Calculated properties

According to DFT (PBE), the trigonal CdHgSeTe(112̄0) surface (P3m1) (4.5 Å thick film) has an avg. NN distance r_NN of 2.653 angstrom, a film thickness measured between the outermost atomic centers of 3.005 angstrom and a minimum nearest-neighbour distance of 2.599 angstrom.
When O2Si (amorphous) is measured, the electron affinity is 0.9 eV (300 K, approximate). At the DFT (PBE) level, the (1 1 0) surface plane of orthorhombic tridymite (O₂Si) (C222₁) (13.0 Å thick film) shows an electron affinity χ of 4.7 eV.
According to r²SCAN+SOC, Zr3WTiC5 (R3m) has an average DOS within approximately ±0.4 eV of the Fermi level of 0.222 states/eV per atom.
According to MACE-MPA-0 (machine-learned potential), the L21 InMnNi₂(1 1 0) surface (8.6 Å thick film) has a surface energy per unit area of 1.3 J/m^2.
At the DFT (r2SCAN) level, tetragonal ordered CoAl₀.₅Ga₀.₅ (P4/mmm) shows an average DOS within approximately ±0.4 eV of the Fermi level of 0.431 states/eV per atom and a mixing energy relative to CoGa and CoAl in the Pm3̄m structure of -1.541 meV atom⁻¹.
According to DFT (PBEsol), the neutral point defect V_As in a sheet of AsGeSe (supercell size: 24 atoms) has a separation of the outermost nuclei along the surface normal of 3.715 angstrom, an average outward displacement of the defect's nearest neighbors of -0.037 angstrom and a largest atomic shift in the host crystal of 0.829 angstrom.
According to HSE06@PBE, the point defect Se_Cl in rhombohedral BrClK₂O₆ (R3m) (1/4 substitution) has a calculated widest gap in the density of states around E_F of 3.571 eV, a calculated HOMO-LUMO gap of 1.359 eV, a total magnetic moment per cell of 1 μ_B and a largest single-site spin moment (m_max) of 0.131 μ_B.
At the DFT (PBE) level, the point defect In_Ga (next to 4 As) in tetragonal As₂Ga₃Sb (I4̄m2) (1/15 substitution) shows a substitution energy E_sub of 0.2 eV.
At the DFT (PBEsol) level, cubic ordered Ba₀.₇₅Sr₀.₂₅ (Fm3̄m) shows an average DOS within approximately ±0.4 eV of the Fermi level of 1.436 states/eV per atom, a Voigt–Reuss–Hill shear modulus of 6.17 GPa, a VRH Young's modulus of 15.41 GPa, an alloy formation energy referenced to the Im3̄m phases of strontium and barium of 3.231 meV atom⁻¹ and an isotropic Poisson ratio (VRH) of 0.248.
At the PBEsol+D3(BJ) level, a sheet of BP shows an electron affinity χ of 4.3 eV.
At the DFT (r2SCAN) level, cubic Cl₃CsTl (Fm3̄m) shows a cell length a of 11.16 angstrom, a crystallographic density D_x of 4.239 g cm⁻³, an avg. NN distance r_NN of 2.912 angstrom and an average bond length from Cs to its 12 closest atoms of 3.950 angstrom.
At the DFT (PBE) level, Al4PSbAs2 (Cm) (remark: doubtful) shows an average electron effective mass of 0.34 m₀.
At the SevenNet-0 (machine-learned potential) level, trigonal SeTeZr (P3m1) (remark: doubtful: it includes the strain energy of another functional's geometry) shows a formation enthalpy of -1.1 eV/atom.
Experiment gives K2O (Fm-3m) a formation enthalpy of -86 kcal/mol (298 K). At the PBE+D3(BJ) level, trigonal K₂O (P3̄) (remark: doubtful: it includes the strain energy of another functional's geometry) shows a formation enthalpy of -1.1 eV/atom.
At the HSE06+D3(BJ) level, a neutral O interstitial in HfZrTi2O8 (Pmm2) (48-atom cell) (remark: doubtful: the cells may differ in a second way, such as a distortion that only some of them made, so their differences needn't come from the stated change) shows a calculated widest gap in the density of states around E_F of 3.951 eV and a calculated HOMO-LUMO gap of 3.951 eV.
At the DFT (LDA) level, a nanosheet of rhombohedral BiSbSeTe₂ (R3m) (3-layer) (remark: doubtful) shows an electron affinity χ of 4.8 eV.